First-principles data

GaInO4Zn in R3m, #160, N_O, ordered arrangement assumed, charge q = -1, O-site local environment: 3 × Ga, 1 × Zn; DFT (r2SCAN); N–Ga interatomic distance (3 closest Ga neighbours) 1.88 Å; harmonic nitrogen–gallium stretch constant for the 3 closest gallium atoms 12.8 eV/Å²; shortest N–Zn interatomic distance 2.25 Å; bond-stretching force constant k between N and its nearest Zn neighbor 0.4 eV/Å²